| crystal | symmetry | system | theory | mean electron mass [m_e] |
|---|---|---|---|---|
| cristobalite-type boron phosphate | I-4 | under an applied pressure of 4.5 GPa | PBEsol | 0.57 |